Calculated properties

[RPBE//r2SCAN+rVV10] bare CaO(100), reaction Ca(Me2amd)2* + 2 H* (on O) → Ca vacancy holding 2 H + Ca(Me2amd)2(g) (Me2amd = N,N'-dimethylacetamidinate) at a top Ca atom (originally bonded to 5 O), 1.37 nm² cell (remark: not checked against measurements; a state may be metastable): desorption energy of the etch product = 1.11 eV
[transition-state theory on r2SCAN+rVV10] hydroxylated monoclinic ZrO2(-111), with 4.5 bridging OH per nm², reaction [C4H8O]H* + HfCl4 → [C4H8O]HfCl3* + HCl at a full inhibitor layer of butanal (bound by butanal + H* → C4H9O*; 3.0 per nm²), 1.33 nm² cell, gas at 10 Pa (remark: not checked against measurements; an unconfirmed saddle; with estimated vibrations): Arrhenius activation energy of the reaction from the adsorbed state (250 °C) = 0.29 eV, log10 of the prefactor of the reaction from the adsorbed state in s⁻¹ (250 °C) = 13.1, log10 of the rate constant of the reaction from the adsorbed state in s⁻¹ (250 °C) = 10.3, log10 of the reaction probability per collision (250 °C) = 0.0
[LC-ωPBE-D3(BJ)/SMD//B3LYP-D4] aqueous cleavage of the Ge-F bond of Ge(OH)3-F by H2O2 (keeping its O-O bond), with 3 extra explicit water molecules and 1 M etchant, via an associative route (remark: this method missed its lab check): Gibbs energy of the reactant complex relative to the separated reactants (25 °C) = 20.9 kJ/mol, Gibbs energy of the first transition state relative to the separated reactants (Ge-O forms, 25 °C) = 38.4 kJ/mol, Gibbs energy of the first intermediate relative to the separated reactants (adduct, 25 °C) = 28.9 kJ/mol, Gibbs energy of the second intermediate relative to the separated reactants (adduct, 25 °C) = 30.8 kJ/mol, Gibbs energy of the third transition state relative to the separated reactants (Ge-F breaks and 2 H transfers, 25 °C) = 55.1 kJ/mol, Gibbs energy of the product complex relative to the separated reactants (25 °C) = 39.6 kJ/mol
[ωB97M-V//ωB97X-D3(BJ)] the gas-phase dissociative electron attachment e⁻ + GeF2Cl2 → GeF2Cl + Cl⁻ (remark: not checked against measurements): thermochemical threshold energy at 0 K = 0.32 eV
[r2SCAN+rVV10 with PBEsol's Born charges and ε∞] aluminum-doped TiO2 anatase (2 Al in place of titanium and 1 vacant oxygen site in 16 formula units), lowest-energy configuration found, relaxed to zero stress, space group P2/m, parent anatase axes with a ≤ b, single domain at 0 K and constant strain (remark: this method missed its lab check; its symmetry isn't settled): permittivity between fields of ±1 MV/cm (along b) = 50.5, polarization induced by 1 MV/cm (along b) = 4.38 μC/cm², energy density stored at 1 MV/cm (along b) = 2.19 J/cm³
[transition-state theory on r2SCAN+rVV10] bare ruthenium(0001), reaction Ta(NMe2)5 → Ta(NMe2)4* + NMe2* (Ta(NMe2)5 = pentakis(dimethylamido)tantalum) at a full inhibitor layer of butanethiol (bound by BuSH → C4H9S* + ½ H2; 5.7 per nm²), 1.57 nm² supercell, gas pressure 10 Pa (remark: not checked against measurements; a surface atom is drawn up, over an unknown barrier; from a constrained structure, not a true saddle; the final products' energy is unknown; the top may be a constrained point on the way into the layer; with estimated vibrations): log10 of the net rate per site in s⁻¹, ignoring competing reactions (150 °C) = -82.1, log10 of the net rate per site in s⁻¹, ignoring competing reactions (250 °C) = -67.7, log10 of the net rate per site in s⁻¹, ignoring competing reactions (350 °C) = -57.8
[ωB97M-V//ωB97X-D3(BJ)] initial complex formed between MoO2Cl2 and CH3OH in the gas phase before protolytic cleavage to MoO2(CH3O)Cl and HCl, calculated as a singlet (remark: not checked against measurements): enthalpy at 298 K relative to the separated reactants = -47.8 kJ/mol
[RPBE on r2SCAN+rVV10 geometries] Cd adatom on suspended graphene containing a divacancy (DV) (remark: the same calculation in r2SCAN+rVV10 missed its lab check): binding energy (at its deepest site, against the free atom, positive if bound) = -0.55 eV, energy relative to the free atom (at the transition state for passing through) = 1.94 eV, energy relative to an adatom on the pristine sheet (at its deepest site) = 0.43 eV, energy relative to an adatom on the pristine sheet (at the transition state for passing through) = 1.83 eV
[r2SCAN+rVV10//rev-vdW-DF2] surface reaction SiBr2CH3(a) → SiBrCH3(a) + Br(a) on the Si termination of HfSi(210) (unit cell axes b < c < a) (remark: the same calculation in rev-vdW-DF2 missed its lab check): activation barrier from the adsorbed reactant = 0.10 eV
[harmonic transition-state theory on rev-vdW-DF2] the reaction Mo(N(CH3)2)* → Mo* + N(CH3)2* on Mo(110) precovered with 10.7 O per nm², 1.12 nm² cell (remark: this method missed its lab check on clean surfaces' barriers; the layer rearranges into a higher form than its reference, and a lower one may exist; the layer has a lower arrangement that the search missed; the barrier may be too high, as the path starts above the reactants' lowest state): log10 of the forward rate constant in s⁻¹ (200 °C) = -3.0, log10 of the forward rate constant in s⁻¹ (300 °C) = -0.2, log10 of the forward rate constant in s⁻¹ (400 °C) = 1.8
[rev-vdW-DF2] Al(EtCp)(CH3) adsorbed on Al-terminated RuAl(100): net Bader charge on the adsorbate = -1.04 e, work function change on adsorption (one adsorbate per 1.07 nm²) = -0.04 eV, highest harmonic wavenumber of the adsorbate = 3072 cm-1
[DFT (r2SCAN)] Σ3 (11-1)/(-1-15)[1-10] asymmetric tilt grain boundary in fluorite NiSi2: radius of the largest interstitial hole, to the nearest nucleus = 2.33 Å
[r2SCAN+rVV10] a free-standing (10-10) film of 12 cation layers cut from α (corundum, R-3c) Al2O3, indexed on a 4.8 × 4.8 × 13.0 Å cell, with 2 NH3 taken up on each face per 62 Å² cell (remark: not checked against measurements): mean cation Bader charge in cation layer 1 (counted from the surface, mean of both faces) = 2.48 e, mean cation Bader charge in cation layer 2 (counted from the surface, mean of both faces) = 2.51 e, mean cation Bader charge in cation layer 3 (counted from the surface, mean of both faces) = 2.52 e, mean cation Bader charge in cation layer 4 (counted from the surface, mean of both faces) = 2.52 e, mean cation Bader charge in cation layer 5 (counted from the surface, mean of both faces) = 2.52 e, mean cation Bader charge in cation layer 6 (counted from the surface, mean of both faces) = 2.52 e
[LAK on r2SCAN geometries] amorphous oxide with a metal composition of In:Ga:Zn = 1:4:1, Ga atom (neighbours O at 1.84, 1.90, 1.94, 1.96 and 2.03 Å; nearest metal Ga at 2.92 Å; 2.51 Å from the defect) at interstitial H (charge +1; as a hydroxyl; nearest metals Ga at 2.5 Å, Ga at 2.5 Å, Ga at 2.7 Å, Ga at 2.7 Å and Ga at 2.8 Å) (remark: such values missed their lab check; a learned potential made the glass): quadrupole coupling C_Q of ⁷¹Ga = 16.5 MHz, field-gradient asymmetry η = 0.08
[DD-RSH-CAM] rutile titanium dioxide [P4_2/mnm, No. 136], Ti-site Mo: distance from the Mo atom to its nearest neighbour, O (charge +2) = 1.86 Å, displacement of the Mo atom from the lattice site (charge +2) = 0.02 Å, distance from the Mo atom to its nearest neighbour, O (charge +1) = 1.88 Å, displacement of the Mo atom from the lattice site (charge +1) = 0.02 Å, distance from the Mo atom to its nearest neighbour, O (charge 0) = 1.98 Å, displacement of the Mo atom from the lattice site (charge 0) = 0.00 Å
[DFT (r2SCAN)] substitutional N at the O site in amorphous InGaZnO4, O site, original bond lengths Ga–O 1.90 Å, Zn–O 2.13 Å, In–O 2.18 and 2.25 Å (remark: a learned potential made the glass; not checked against measurements, and a related check on crystals missed; one site in one model): reaction energy of filling the O vacancy (negative if favourable) (from ½N2, charge 0 when empty and -1 when filled, Fermi level at the conduction band minimum) = 0.10 eV, reaction energy of filling the O vacancy (negative if favourable) (from ½N2, charge +2 when empty and -1 when filled, Fermi level at the conduction band minimum) = 0.40 eV
[DFT (r2SCAN)] beryllium- and titanium-codoped wurtzite AlN, with 16.7% and 16.7% of cation sites occupied, respectively, fully relaxed Al32Be8Ti8N48 supercell, one special quasi-random structure (remark: the same calculation in r2SCAN+rVV10 missed its lab check): electromechanical coupling kt² = 12.8 %
[scalar-relativistic PBE0] isolated neutral O–I atom pair, lowest electronic state found, head-on collision, vs. center-of-mass energy (remark: not checked against measurements): distance of closest approach (at 1 eV) = 1.502 Å, distance of closest approach (at 3 eV) = 1.442 Å, distance of closest approach (at 10 eV) = 1.318 Å, distance of closest approach (at 30 eV) = 1.154 Å, distance of closest approach (at 100 eV) = 0.931 Å, distance of closest approach (at 300 eV) = 0.694 Å
[DFT (r2SCAN)] Y2Au2In [P4/mbm, No. 127]: lattice constant a = 7.904 Å, lattice constant c = 3.746 Å
[r2SCAN+rVV10//rev-vdW-DF2] the reaction CHCHCHCO* → CCHCHCO* + H* on Rh(111) (remark: the same calculation in rev-vdW-DF2 missed its lab check; the slab's lower magnetic state isn't used): activation barrier from the adsorbed reactant = 0.28 eV
[HSE06 on r2SCAN geometries] amorphous In-Ga-Zn oxide (In:Ga:Zn = 1:1:2), O atom (bonded to 1 In, 1 Ga and 3 Zn; to 1 Ga and 3 Zn without the defect; 3.08 Å from the defect) at an O vacancy (charge +2; the missing O was bonded to 2 Ga and 1 Zn; nearest metals Ga at 1.7 Å, Zn at 1.9 Å, Ga at 1.9 Å, Zn at 3.3 Å and In at 3.3 Å) (remark: such values missed their lab check; a learned potential made the glass; the structure isn't a minimum in HSE06; includes a lasting rearrangement of the glass): quadrupole coupling C_Q of ¹⁷O = 1.84 MHz
[HSE06 (partly with r2SCAN force constants) + T-matrix and Boltzmann transport] 3C-silicon carbide, C-site As, 1×10²⁰ cm⁻³ of defects in the +1 charge state, neglecting phonon-carrier scattering (remark: the same calculation in r2SCAN missed its lab check on dopants that give free carriers; the defect's scattering is probably a little low; may not be converged in the phonon mesh): lattice thermal conductivity at 200 K = 321 W/(m K), lattice thermal conductivity at 400 K = 181 W/(m K), lattice thermal conductivity at 600 K = 130 W/(m K)
[r2SCAN+rVV10] wurtzite Al0.67Sc0.33N with Gd on 16.7% of the cation sites, stress-free, one quasi-random Al24Sc16Gd8N48 cell (remark: this method missed its lab check): electromechanical coupling kt² = 22.9 %
[HSE06 + Boltzmann transport with a constant relaxation time] Lu3Pd2Ga9 [Immm, No. 71], r²SCAN geometry, a < b < c setting (remark: the same calculation in r2SCAN missed its lab check on Hall coefficients for a constant mean free path; a component's sign depends on the scattering that is assumed): ordinary weak-field Hall coefficient at 295 K (negative if electron-like) (field along a) = 7.69 ×10⁻¹⁰ m³/C, ordinary weak-field Hall coefficient at 295 K (negative if electron-like) (field along b) = 6.08 ×10⁻¹⁰ m³/C, ordinary weak-field Hall coefficient at 295 K (negative if electron-like) (field along c) = 1.30 ×10⁻¹⁰ m³/C, ordinary weak-field Hall coefficient at 295 K (negative if electron-like) (averaged over directions) = 5.02 ×10⁻¹⁰ m³/C
[r2SCAN+rVV10] gaseous tetramethoxysilane (Si(OMe)4), O atom (bonded to C and Si; one of 4 alike), one molecule in free space: bond length O-C = 1.42 Å, bond length O-Si = 1.62 Å
[rev-vdW-DF2] an adlayer of MoCp on Si-terminated Mo3Si(110), 1.35 nm² cell (remark: at best metastable in rev-vdW-DF2; lies above a mixture of thinner and denser layers in rev-vdW-DF2): work function (3.7 per nm²) = 3.73 eV, mean Bader charge per adsorbate (3.7 per nm²) = 0.13 e
[ωB97M-V//ωB97X-D3(BJ)] the gas-phase dissociation SiMe(OH)3⁺ → SiMe(OH)2 + OH⁺ (remark: not checked against measurements): dissociation energy at 0 K = 8.90 eV
[LAK on r2SCAN geometries] amorphous oxide with a metal composition of In:Ga:Zn = 4:1:1, H atom (neighbours In at 2.05 Å (which has 5 O), In at 2.14 Å (5 O), In at 2.22 Å (5 O); nearest O at 2.65 and 2.65 Å) at an O vacancy holding two H (charge +2; as one H on metal and a hydroxyl; the missing O was bonded to 3 In and 1 Ga; nearest metals In at 2.2 Å, In at 2.2 Å, In at 2.3 Å, Ga at 2.4 Å and In at 3.1 Å) (remark: such values missed their lab check, which had only other elements; a learned potential made the glass): quadrupole coupling C_Q of ²H = 0.025 MHz, field-gradient asymmetry η = 0.77
[DFT-PBEsol] TaN [P-6m2], randomly placed N vacancies, 5.9 per 100 lattice sites, or 12% of the N sites: root-mean-square displacement of the atoms from their lattice sites = 0.02 Å, largest principal strain against the perfect crystal at equal volume (in any cell, uncertain by up to 2 points) = 0.2 %
[LC-ωPBE-D3(BJ)/SMD//B3LYP-D4] Si-N bond breaking by H2O (aqueous, Si3N4 cluster model Si(NH2)2F-NHSiH3), neat H₂O, associative path, 3 added explicit H₂O (remark: this method missed its lab check; the change with temperature is unreliable; ωB97M-V's Si-N barriers are far below those from measured etch rates): log10 of the Eyring rate per bond in s⁻¹ (80 °C, in pure water) = 2.5, log10 of the Eyring rate per bond in s⁻¹ (160 °C, in pure water) = 2.4
[ωB97M-V/SMD//B3LYP-D4] aqueous-phase hydrolysis of the Ga-As linkage by water in the Ga(OH)2(H2O)-AsH2 cluster representing GaAs, 1 further explicit water, in pure water, hydrolysis (remark: this method missed its lab check; the metal has fewer neighbors than in many solids, so may react far more easily than its film; the metal may hold too few waters; ωB97M-V's barriers on metals are below measured ones): Gibbs energy barrier at 25 °C (largest rise from the reactants or any minimum reached first) = 83.4 kJ/mol, log10 of the Eyring rate per bond in s⁻¹ (25 °C, in pure water) = -1.8
[binary-encounter-Bethe (BEB) theory on Hartree-Fock orbitals with an ωB97M-V threshold] gaseous GaCl(NH3), name: amminechlorogallium (remark: not checked against measurements): electron-impact ionization rate coefficient (Maxwellian electrons, kT = 2 eV) = 4.5e-16 m³/s, electron-impact ionization rate coefficient (Maxwellian electrons, kT = 3 eV) = 3.1e-15 m³/s, electron-impact ionization rate coefficient (Maxwellian electrons, kT = 5 eV) = 1.7e-14 m³/s, electron-impact ionization rate coefficient (Maxwellian electrons, kT = 10 eV) = 7.7e-14 m³/s